First-principles data

## HCOOH(ads) on PF3-precovered Ir(111) with a PF3 areal density of 2.9 × 10^14 cm⁻², surface cell area 1.03 nm²
RPBE//rev-vdW-DF2 results
remark: the same calculation in rev-vdW-DF2 missed its lab check on clean surfaces
adsorption energy (negative if bound): 0.02 eV
change in adsorption energy from the clean surface (positive if weaker): 0.08 eV

## acetylacetone (enol) adsorbed on GaN(0001), with three F for every four top Ga atoms, molecular adsorbate, areal density 0.95 nm⁻²
rev-vdW-DF2//r2SCAN+rVV10 results
remark: not checked against measurements; the slab has an unscreened polarization field; a bond of the surface opens
adsorption energy (negative if bound): -2.39 eV

## CH3CH(CH3)OH adsorbed on Rh(111) precovered with 1.9 (MeCp) per nm², 1.57 nm² cell
RPBE//rev-vdW-DF2 results
remark: the same calculation in rev-vdW-DF2 missed its lab check on clean surfaces
adsorption energy (negative if bound): 0.27 eV

## H2(ads) on (CH3)3CN-precovered Mo(321) with a (CH3)3CN areal density of 3.0 × 10^14 cm⁻², surface cell area 1.67 nm²
optB88-vdW//rev-vdW-DF2 results
remark: the same calculation in rev-vdW-DF2 missed its lab check on clean surfaces; the layer rearranges into a higher form than its reference, and a lower one may exist; an adsorbed state may be short-lived; it may split as it lands; the layer has a lower arrangement that the search missed; the search may have missed a lower arrangement of the layer
adsorption energy (negative if bound): -0.16 eV